Compound  Space group  Theory  Remark  Calculated minimum direct band gap [eV]
In$_{2}$AlAsSb$_{2}$  I-4m2  GGA-PBEsol  doubtful: the gap is so narrow that the bands may be crossed or inverted  0.033